{"compound": "MnGe3Te4", "space_group": "R3m", "method": "r²SCAN+rVV10", "largest atomic moment [μB]": 4.44, "magnetisation [T]": 0.00, "lead of parallel spins over the best other order [meV per magnetic atom]": -50}
{"compound": "CsCl-type ScPd", "method": "r2SCAN meta-GGA", "density [g/cm³]": 7.03, "energy above competing phases [meV/atom]": -67, "cohesive energy [eV/atom]": 4.97, "states at Fermi level [per eV per atom]": 0.60}
{"compound": "KRh3Bi4", "space_group": "R-3m", "method": "a learned potential, which relaxed it where DFT didn't", "volume, as a learned potential alone relaxes it [Å³ per atom]": 28.87, "formation energy, as a learned potential alone relaxes it [eV per atom]": -0.132, "energy above rivals, as a learned potential alone relaxes it [meV per atom]": 98}
{"compound": "β-LiAlH4", "method": "HSE06 hybrid DFT", "calculated band gap [eV]": 5.03}
{"compound": "Li2ZnSiS4", "space_group": "Pmn2_1", "method": "r2SCAN meta-GGA", "energy of formation [eV/atom]": -1.17}
{"compound": "La2GeI2", "space_group": "R-3m", "method": "vdW-DF3-opt2", "energy of formation [eV/atom]": -1.30}
{"compound": "LiHo2Al", "space_group": "Fm-3m", "method": "PBEsol, quasi-harmonic to first order", "mean linear thermal expansion at 300 K by PBEsol [10⁻⁶/K]": 11.1, "mean linear thermal expansion from 300 to 1000 K by PBEsol [10⁻⁶/K]": 11.7, "mean Grüneisen parameter at 300 K by PBEsol": 1.02}
{"compound": "Li2CdGeTe4", "space_group": "I-42m", "method": "strained cells' levels (r²SCAN, without spin-orbit coupling)", "holes' deformation potential [eV]": 1.3}